With RPBE + transition-state theory with a kT/h prefactor, we obtain for ordinary Al–O bond in the vicinity of the interface of amorphous Al2O3 on amorphous InGaZnO4 (0.3 Å into the amorphous InGaZnO4 from interface 1, total charge 0, reaction: among the atoms of Al-O + HF, a step that breaks In-O, In-O, In-O, In-O, In-O, O-Al and O-H and forms In-F, In-O, In-O, In-O, In-O, O-Al and O-H) (remark: one path at one site in one model; a more direct path may be much lower; may include a change elsewhere in the stack; not checked against measurements) a lg(kf/s⁻¹), ZPE-corrected, at 125 °C of -6.9, a lg(kf/s⁻¹), ZPE-corrected, at 400 °C of 1.4, a zero-point-corrected log10 of the reverse reaction rate in s⁻¹ at 125 °C of -4.2 and a zero-point-corrected log10 of the reverse reaction rate in s⁻¹ at 400 °C of 3.0. With rev-vdW-DF2, we obtain for the elementary step CH3NH* + * → CH2NH* + H* on Rh(111) (remark: this method missed its lab check) a forward activation barrier from the adsorbed reactant of 0.58 eV. Calculations on a neutral I atom interacting with a neutral Re atom in vacuum (zero of energy at infinitely separated atoms, lowest electronic state obtained) with scalar-relativistic r2SCAN (remark: not checked against measurements; lacks spin-orbit coupling, which matters here) yield a potential energy of interaction with the atoms 2 Å apart of 1.670 eV, a potential energy of interaction with the atoms 2.2 Å apart of -1.245 eV and a potential energy of interaction with the atoms 2.4 Å apart of -2.260 eV. Calculations on a lone Rh ad-atom on W(211) with PBEsol (remark: the same calculation in r2SCAN+rVV10 missed its lab check on barriers) yield a ΔE_hop, easy direction of 0.525 eV, an Ed (hopping, second easiest direction) of 1.591 eV and a surface exchange barrier of 1.937 eV.